First-principles data

tetragonal Ti2Mo in #139
functional: GGA-PBEsol
E_f: -0.06 eV per atom